Calculated properties

Compound & Theory & Remark & Thermochemical threshold energy at 0 K [eV] \\
\hline
gas-phase dissociative ionization e⁻ + ZrMeCl3 → ZrMeCl2 + Cl⁺ + 2 e⁻ & r2SCAN-D4//ωB97X-D3(BJ) & not checked against measurements & 18.18 \\
gas-phase dissociative ionization e⁻ + SnMeF2 → SnF2⁺ + CH3 + 2 e⁻ & r2SCAN-D4//ωB97X-D3(BJ) & not checked against measurements & 11.63 \\